Calculated properties

crystal & space group & system & method & remark & result \\
\hline
Ga$_{2}$TeSe$_{4}$ & I4/m & (101) surface, terminated by Se over Ga, from the bulk band edges & r2SCAN+rVV10 & - & ionization potential (IP) 5.79 eV \\
SrLuCuS$_{3}$ & Cmcm & vacant Sr site, Δμ at the growth limit of lowest defect ΔH$_{f}$ & r2SCAN with HSE06 band edges & further charges may be stable & energy of formation for net charge +2 with the electron chemical potential at the VBM 2.56 eV; energy of formation for net charge -1 with the electron chemical potential at the VBM 1.92 eV; energy of formation for net charge -2 with the electron chemical potential at the VBM 2.36 eV \\
Pt$_{3}$CuAg$_{2}$ & P$\bar{3}$m1 & (10$\bar{1}$1) surface, terminated by Pt over Cu & DFT (r2SCAN) & - & WF 5.11 eV \\
Zr$_{7}$S$_{12}$ & P$\bar{1}$ & - & DFT (r2SCAN) & - & mean atomic volume 22.1 A^3/atom \\